crystal, symmetry, case, method, remark, result
amorphous InGaZnO4 of low density (4.75 g/cm³), -, "Zn atom (bonded to 4 O at 1.96 to 2.04 Å), defect-free, quenched sample 7", r2SCAN, such values missed their lab check; a learned potential made the glass, ⁶⁷Zn NMR quadrupolar coupling parameter C_Q -13.3 MHz; ηQ 0.80
W(110) (clean surface), -, "reaction [C5H14NSi]* + Ru(EtCp)2 → EtCp* + [C5H14NSi]Ru(EtCp)* (Ru(EtCp)2 = bis(ethylcyclopentadienyl)ruthenium) at a full inhibitor layer of (dimethylamino)trimethylsilane (bound by SiMe3(NMe2) → SiC5H14N* + ½ H2; 2.0 per nm²), cell footprint 1.48 nm²", optB88-vdW//r2SCAN+rVV10, "not checked against measurements; from a constrained structure, not a true saddle", TS energy relative to separated reactants 4.40 eV; transition-state energy relative to the adsorbed state 5.27 eV
gas-phase reaction ZrCl3(SH) → ZrCl3 + SH, -, -, r2SCAN-D4//PBE0-D3(BJ), not checked against measurements, bond dissociation enthalpy (BDE) at 298 K 361.6 kJ/mol
amorphous In-Ga oxide (In:Ga = 1:1), -, "O atom (bonded to 1 In and 2 Ga; 3.21 Å from the defect) at an O vacancy (charge +2; the missing O was bonded to 2 In and 1 Ga; nearest metals In at 2.1 Å, In at 2.7 Å, Ga at 3.0 Å, Ga at 3.1 Å and Ga at 3.2 Å)", HSE06 on r2SCAN geometries, such values missed their lab check; a learned potential made the glass; includes a lasting rearrangement of the glass, C_Q(¹⁷O) 5.05 MHz
a shorted capacitor of polar (Pca21) Hf0.5Zr0.5O2 (111) between Ru(0001) electrodes, -, "6 cation planes thick, ordered alloy, hcp Ru strained to fit the film, abrupt single-domain model, polarization counted from cubic fluorite, polarized from bottom to top, with one O vacancy just under cation plane 3 from the bottom (by its place in the cubic fluorite), on a site that is fourfold in the bulk, one per 45 Å², neutral cell", LDA on r2SCAN+rVV10 geometries, not checked against measurements, "ΔE_vac (ref. O₂, 0 K, uncorrected) 6.57 eV"
Cu2O(100) with 5.6 bridging OH per nm² (a model of copper's native oxide), -, "reaction Ti(NMe2)4 → Ti(NMe2)3* + NMe2* (with further changes of bonds; Ti(NMe2)4 = tetrakis(dimethylamido)titanium), 1.43 nm² cell, gas at 10 Pa", transition-state theory on r2SCAN+rVV10, "this method missed its lab check on sticking probabilities; other bonds change too; the product can fall back, so it assumes a further step that takes 1 s; with estimated vibrations", "log10 of the site-normalised net rate (s⁻¹) at 150 °C, parallel reactions not considered 2.1; log10 of the site-normalised net rate (s⁻¹) at 250 °C, parallel reactions not considered 0.8; log10 of the site-normalised net rate (s⁻¹) at 350 °C, parallel reactions not considered -0.9; log10 of the site-normalised net rate (s⁻¹) at 450 °C, parallel reactions not considered -3.1"
nitrided GeO₂ film on the Ge(001) substrate, -, N atom (bonded to 3 Ge at 1.84 to 1.89 Å; 0.7 Å into the amorphous GeO2 from the interface) in a stack, r2SCAN ΔSCF on HSE06 geometries, atoms' shifts narrowly missed their lab check; one small model of the interface, "depth of the N 1s core level below the Ge valence band maximum, calibrated using one measured XPS peak 397.70 eV"
Pd_2 supported on bare W₂N(001) with the tetragonal β-Mo₂N structure, -, "most favorable adsorption geometry found, cluster unreacted with the surface", r2SCAN+rVV10, "this method missed its lab check; rests on an intact structure that is metastable against reacting with the surface; the slab's magnetism may be an artefact; the flat form may be barely stable, or a saddle; the surface is metastable, as it has a lower form", "−E_form per atom of the adsorbed cluster, relative to isolated adatoms (positive = stable) -0.59 eV; E_(N−1) + E1 − EN (adsorbed clusters and isolated adatom) -1.18 eV; energy released per atom on forming the adsorbed cluster from free gas-phase atoms (positive if exothermic) 4.22 eV"
reaction Mo(PhEt)* + O* → Mo(cyclo[C(CHCH3)CHCHCHCHCH])* + OH* on Mo(111), -, PhEt: ethylbenzene, RPBE//rev-vdW-DF2, this method puts whole depositions too far uphill, reaction energy with each species adsorbed separately 0.36 eV
pair of neutral Ti and Mn atoms in vacuum, -, "lowest state found, φ defined by V(r) = (Z_1Z_2e²/4πε_0r)φ(r)", scalar-relativistic r2SCAN, not checked against measurements; r2SCAN's free Ti atom has a configuration that isn't the lowest in CCSD(T), screening function at an interatomic distance of 0.8 Å 0.0155; screening function at an interatomic distance of 0.9 Å 0.00985; screening function at an interatomic distance of 1 Å 0.00621; screening function at an interatomic distance of 1.1 Å 0.00373; screening function at an interatomic distance of 1.2 Å 0.00204; screening function at an interatomic distance of 1.3 Å 0.000957
Ru(0001) (clean surface), -, "Hf(NO3)4 adsorbed on a full inhibitor layer of (dimethylamino)trimethylsilane (bound by SiMe3(NMe2) → SiC5H14N* + ½ H2; 1.9 per nm²), less one molecule per cell,, cell footprint 1.57 nm²", r2SCAN+rVV10, not checked against measurements, E_ads of the molecule (negative = bound) -2.58 eV
α-Al2O3, R-3c, "F on O's site next to Mg on Al's site, charge 0, atom: O with 3 Al at 1.81 to 1.94 Å and 1 Mg at 1.93 Å, 1.9 Å from the defect", r2SCAN, -, ground-state Bader charge of O -1.65 e; change in O Bader charge relative to the perfect crystal 0.02 e
reaction InCl₂(NSi₂H₆)(g) + e⁻ → InCl(NSi₂H₆)⁺(g) + Cl⁻(g) + e⁻, -, -, PBE0-D3(BJ)//ωB97X-D3(BJ), not checked against measurements, thermochemical reaction threshold ΔE(0 K) 7.60 eV
aqueous Ge-O scission with HF as the etching species (Ge(OH)₃-OSiH₃ cluster for SiGe oxide), -, "explicit solvation by 3 further H2O, 1 mol dm⁻³ etchant, by an associative mechanism", DLPNO-CCSD(T)/CBS//B3LYP-D4 plus ωB97M-V/SMD solvation, this method missed its lab check, "free energy of the pre-reaction complex with respect to the isolated reactants at 25 °C 27.3 kJ/mol; Gibbs activation energy ΔG‡ of TS1 measured from the separate reactants (2 H transfers with formation of the Ge-F bond, 25 °C) 47.9 kJ/mol; Gibbs free energy of the first intermediate (adduct) relative to the separated reactants at 25 °C 37.9 kJ/mol; G(INT2, adduct) − G(separated reactants) at 25 °C 34.7 kJ/mol; ΔG‡ for Ge-O bond cleavage via TS3 measured from the separated reactants at 25 °C 33.7 kJ/mol; Gibbs free energy of the product complex relative to the separated reactants at 25 °C 26.0 kJ/mol"
reactant complex of the gas-phase reaction HfCpCl3 + Si(OH)(OSiH3)3 → Hf(OSi(OSiH3)3)Cl3 + CpH, -, singlet; second reactant: a molecular model of a lone silanol; surface modeled: silica, PW6B95-D3(BJ)//ωB97X-D3(BJ), not checked against measurements, ΔH(298 K) relative to separated reactants -67.8 kJ/mol
"Si(111), with one H on each top Si atom, then modified (added HCl: 5.2 per nm²)", -, "recoil ejection of Cl from the surface, kick along the outward normal to the Cl atom, which has 1 Cl-Si bond to the surface and is outermost, 1.15 nm² cell at 0 K, one trajectory after a recoil of 6.204 eV", r2SCAN molecular dynamics, -, highest force resisting the escape of Cl from the surface 2.79 eV/Å; upward displacement of the Cl atom at maximum force 0.70 Å; emission angle with respect to the normal at the moment the chlorine escapes the surface 23 deg; lateral kinetic energy of the Cl atom as it clears the surface 0.16 eV; substrate kinetic energy as the chlorine atom escapes from the surface 0.79 eV; maximum substrate atom displacement at the moment of Cl escape 0.82 Å